First-principles data

Calculations on Os on C's site in C [Fd-3m] (charge +1, spin 1/2, about D2d symmetry, nucleus: C with 4 C at 1.54 to 1.56 Å, 2.97 Å from the atom with the most spin, mean of 4 alike) with DD-PBE0 on HSE06 geometries yield a ¹³C isotropic hyperfine parameter a<sub>iso</sub> of -0.95 MHz, a dipolar ¹³C hyperfine coupling constant T (A∥ = a<sub>iso</sub> + 2T) of 0.71 MHz and an integrated spin magnetization in the atom's Voronoi volume of 0.001 electrons. Calculations on an interstitial H atom next to substitutional vanadium on the Si site in 4H-SiC (4H polytype, charge -1, spin 1/2, on the hexagonal site of Si, about Cs symmetry, nucleus: C with 3 Si at 1.84 to 1.87 Å and 1 V at 2.00 Å, 2.0 Å from the atom with the most spin, mean of 2 alike) with DD-PBE0 on HSE06 geometries (remark: a mean over unlike nuclei or directions) yield a ¹³C isotropic hyperfine parameter a<sub>iso</sub> of -15.2 MHz, a dipolar ¹³C hyperfine coupling constant T (A∥ = a<sub>iso</sub> + 2T) of 1.13 MHz and an integrated spin magnetization in the atom's Voronoi volume of -0.010 electrons.